DFT results

| Formula | Case | Method | Remark | log₁₀ of the uptake-rate ratio of TiN(100) to Al$_{2}$O$_{3}$ at 250 °C | log₁₀ of the uptake-rate ratio of TiN(100) to Al$_{2}$O$_{3}$ at 400 °C |
|---|---|---|---|---|---|
| adsorbate-free TiN(100) paired with non-crystalline Al$_{2}$O$_{3}$ bearing 7.2 OH per square nanometre | initial uptake of MoOCl4 after the inhibitor pyridine (100 Pa; a full layer wherever it stays), precursor pressure of 10 Pa | transition-state theory on r²SCAN+rVV10 (no better than guessing on published processes) | this method missed its lab check on sticking probabilities; first steps on ideal surfaces, not a film's selectivity; one patch of a glass that a learned potential made; the slab has a lower form; this approach missed its lab check on selectivity; uptake on TiN(100) may be too high | 0.0 | 0.0 |